First-principles data

Within r2SCAN+rVV10, AgAs5Si3 [C2/m] is found to have an average volume per atom of 23.0 Å^3/atom. Within r2SCAN meta-GGA, N5W3 [Pbca] is found to have an average volume per atom of 11.2 Å^3/atom. Within r2SCAN meta-GGA, Al8MnSc [Amm2] is found to have an average volume per atom of 16.1 Å^3/atom. NbWCo2 [P-3] was studied in r2SCAN meta-GGA, where its average volume per atom equals 14.1 Å^3/atom. MnFeSi5 [P2/m] was studied in r2SCAN meta-GGA, where its average volume per atom equals 13.1 Å^3/atom. Within r2SCAN+rVV10, La2Mg2Te5 [Cmc21] is found to have an average volume per atom of 30.7 Å^3/atom. Within r2SCAN meta-GGA, Mg2O5Y2 [Pnnm] is found to have an average volume per atom of 13.1 Å^3/atom. Within HSE06 hybrid DFT, Ca2O4Re [Pbca] is found to have an average volume per atom of 12.9 Å^3/atom. CuF7OSn [Pc] was studied in r2SCAN+rVV10, where its average volume per atom equals 12.1 Å^3/atom. GeMo2N4 [Pc] was studied in r2SCAN meta-GGA, where its average volume per atom equals 10.9 Å^3/atom. Within r2SCAN meta-GGA, AlIrMn3 [P2_12_12_1] is found to have an average volume per atom of 14.7 Å^3/atom. AgInTe4Zr [C2/m] was studied in r2SCAN+rVV10, where its average volume per atom equals 31.3 Å^3/atom. Ge2SiSr2 [C2/m] was studied in r2SCAN meta-GGA, where its average volume per atom equals 28.0 Å^3/atom. Within r2SCAN meta-GGA, As3SrZr2 [P-3m1] is found to have an average volume per atom of 23.2 Å^3/atom. Within r2SCAN meta-GGA, O5SeSr2 [Pnma] (without spin polarization) is found to have an average volume per atom of 12.8 Å^3/atom. GeLaP2 [P4/mbm] was studied in r2SCAN+rVV10, where its average volume per atom equals 20.7 Å^3/atom. CaCuMnSe4Zn [Pm] was studied in r2SCAN meta-GGA, where its average volume per atom equals 23.4 Å^3/atom. Cr4Ga3Ni [P-4m2] was studied in r2SCAN meta-GGA, where its average volume per atom equals 13.9 Å^3/atom. Al2KO6Sb [I4/mmm] was studied in r2SCAN meta-GGA, where its average volume per atom equals 10.1 Å^3/atom. Within r2SCAN+rVV10, Sc2SnS4 [C2/m] is found to have an average volume per atom of 23.0 Å^3/atom. Within r2SCAN+rVV10, CoHfS3 [P2_1/m] is found to have an average volume per atom of 20.7 Å^3/atom. Within HSEsol, AsNiSb [Cc] is found to have an average volume per atom of 19.5 Å^3/atom. Within r2SCAN meta-GGA, Cr2Pd2Pt [I4/mmm] is found to have an average volume per atom of 14.5 Å^3/atom. Ta3Te5 [C2/m] was studied in r2SCAN+rVV10, where its average volume per atom equals 26.6 Å^3/atom.